DFT results

1. orthorhombic ordered Sn0.5Ge0.25Si0.25 (space group Pmm2), -0.5% (001) biaxial strain: WC electronic density of states near the Fermi level (within about 0.2 eV) 0.059 states/eV per atom
2. tetragonal Ge2Si (space group I4/mmm): PBE electronic density of states near the Fermi level (within about 0.2 eV) 0.469 states/eV per atom, Fermi velocity averaged over the Fermi surface 10.81 10⁵ m/s, total energy with respect to the Pmn21 structure 414.1 meV/atom
3. SnReS4, freestanding sheet: rSCAN electronic density of states near the Fermi level (within about 0.2 eV) 0.142 states/eV per atom
4. TaMnPb2Si2 (space group C2/m): PBE electronic density of states near the Fermi level (within about 0.2 eV) 0.583 states/eV per atom, spin polarization ratio near the Fermi energy -26.69 %, max. atomic spin moment ms 3.478 μ_B
5. monoclinic TiWNb3Ru5 (space group Pm): PBEsol electronic density of states near the Fermi level (within about 0.2 eV) 0.669 states/eV per atom
6. orthorhombic CSi5 (space group Imm2): PBEsol electronic density of states near the Fermi level (within about 0.2 eV) 0.076 states/eV per atom, Hill shear modulus 74.39 GPa, E_VRH 183.9 GPa
7. hexagonal RuZrN2 (space group P-6m2): PW91 electronic density of states near the Fermi level (within about 0.2 eV) 0.721 states/eV per atom, Fermi velocity averaged over the Fermi surface 2.666 10⁵ m/s
8. rhombohedral CdCoO2 (space group R-3m), +3.6% (0001) biaxial strain, out-of-plane dimension fixed: PBEsol (remark: doubtful: the average over energy may be far from the value at the Fermi level itself, and can even change the other way) electronic density of states near the Fermi level (within about 0.2 eV) 1.113 states/eV per atom
9. tetragonal Cr2Mn2C (space group P4/mmm): WC electronic density of states near the Fermi level (within about 0.2 eV) 1.142 states/eV per atom
10. InAuSb2 (space group P3m1): r2SCAN electronic density of states near the Fermi level (within about 0.2 eV) 0.523 states/eV per atom, Fermi velocity averaged over the Fermi surface 6.530 10⁵ m/s
11. rhombohedral TaNb3TiN5 (space group R3m), 4 GPa: LDA electronic density of states near the Fermi level (within about 0.2 eV) 0.439 states/eV per atom
12. hexagonal Na4BaCS (space group P-6m2), using the Na4SrCS cell parameters: r2SCAN electronic density of states near the Fermi level (within about 0.2 eV) 0.399 states/eV per atom